Crystal	Case	Method	Nearest-neighbor Pt-C distance (charge state +2) [Å]	Distance of the Pt atom from the lattice site, charge +2 [Å]	Nearest-neighbor Pt-C distance (charge state +1) [Å]	Distance of the Pt atom from the lattice site, charge +1 [Å]	Nearest-neighbor Pt-C distance (charge state 0) [Å]	Distance of the Pt atom from the lattice site, charge 0 [Å]
4H-carborundum	Pt_Si center, Wyckoff 2b site, 4-fold coordinated by C, mean neighbour distance 1.89 Å	DD-RSH-CAM	1.99	0.03	2.01	0.04	2.02	0.02